First-principles data

According to LDA, polar o-phase (Pca21) ZrO2 containing uncompensated O vacancies at a site concentration of 1.56% ((111) thin film biaxially strained by +2%, Zr32O63 simulation cell, single-domain state, x_1 along the long axis, x_3 along P measured from fluorite) (remark: not checked against measurements) has a stiffness tensor element c44 of 80 GPa, a stiffness tensor element c55 of 77 GPa and a stiffness tensor element c66 of 115 GPa.

At the PBEsol level, Co replacing Ni at the (110) twin boundary in NiSi with the MnP structure (area per solute atom of 0.68 nm²) (remark: not checked against measurements) shows a ΔE_seg for the lowest-energy segregation site, bulk NiSi substitutional reference (negative = attractive) of -0.03 eV.

According to B2GP-PLYP-D3(BJ)//ωB97X-D3(BJ), gaseous Ru(NH2) (name: amidoruthenium) (remark: not checked against measurements) has a vertical IP of 7.24 eV, an adiabatic ionization potential of 7.25 eV and a vertical electron affinity of 0.64 eV.

At the one-shot HSE06 on r2SCAN+rVV10 orbitals and geometries level, a free-standing (111) film of 4 cation layers cut from non-polar orthorhombic (Pbcn) Hf0.5Zr0.5O2 (indexed on a 4.9 × 5.7 × 5.2 Å cell, Hf and Zr in alternate planes, bare) (remark: this method missed its lab check; it may have no barrier to the lower form; only metastable; the k-mesh can miss a band edge) shows an ionisation energy from the bulk band edge (face with the higher vacuum level) of 8.53 eV and an IE from the bulk valence band edge (lower-E_vac face) of 8.40 eV.

According to ωB97M-V//r2SCAN+rVV10, HCl on hydroxylated β-Ga2O3(010) with 5.8 nm⁻² terminal and 5.8 nm⁻² bridging OH (undissociated, 0.73 molecules/nm²) (remark: not checked against measurements; at best metastable, as a reacted form is lower in r2SCAN+rVV10) has a ΔE_ads (negative means binding) of -0.41 eV.

At the transition-state theory on rev-vdW-DF2//r2SCAN+rVV10 level, the reaction [C5H8N]* + Ru(EtCp)2 → EtCp* + [C5H8N]Ru(EtCp)* (Ru(EtCp)2 = bis(ethylcyclopentadienyl)ruthenium) at a full inhibitor layer of pentanenitrile (bound by BuCN → C5H8N* + ½ H2; 2.5 per nm²) on bare Ru(0001) slab (1.57 nm² supercell, gas pressure 10 Pa) (remark: not checked against measurements; from a constrained structure, not a true saddle; with estimated vibrations) shows a log k (base 10, k in s⁻¹) for the surface reaction from the adsorbed state at 250 °C of -25.8.

At the PBE0-D3(BJ)//ωB97X-D3(BJ) level, the gas-phase ion-pair formation e⁻ + Ta(NtBu) → Ta⁻ + NtBu⁺ (rearranged) + e⁻ (remark: not checked against measurements; an atom's spin-orbit lowering may be too small) shows an E_th (thermochemical, 0 K) of 11.46 eV.

At the PBEsol on HSE06 geometries level, the mean line of the regular O atoms inside the amorphous SiO2 on the channel's upper face in a stack of Si(001)/SiO2/Al2O3 stack (remark: one small model of the interface) shows an RMS deviation of per-atom initial-state O 1s shifts from their mean of 0.19 eV.